Simulation summary

With optPBE-vdW, we obtain for Y4Co2Ni6SiGe7 in I-42m (remark: doubtful: it includes the strain energy of another functional's geometry) a formation energy referenced to the P-4m2 phases of Y2CoNi3Ge4 and Y2CoNi3Si4 of 1.622 meV per atom.